Q: What does r2SCAN give for a Ga atom (bonded to 4 O; 3.70 Å from the defect) at an O vacancy holding one H (charge -1; as H on metal; the missing O was bonded to 2 In, 1 Ga and 1 Zn; nearest metals Ga at 1.9 Å, Zn at 1.9 Å, In at 2.1 Å, In at 2.3 Å and In at 3.7 Å) in amorphous multicomponent oxide with In, Ga and Zn cations in a mole ratio of 3:1:2 (remark: such values missed their lab check; a learned potential made the glass; metals trap two of the electrons, and in HSE06 such forms are almost never as stable as charge +1)?
A: The ⁷¹Ga C_Q is 23.2 MHz and the quadrupole asymmetry parameter η is 0.23.

Task: estimate the r2SCAN+rVV10 result for the reaction As2(g) → As2* (adsorption of a growth species) on adsorbate-free InP(110) (1.47 nm² cell) (remark: not checked against measurements).
Answer: ΔE$_{ads}$ (negative when energetically favorable) -1.32 eV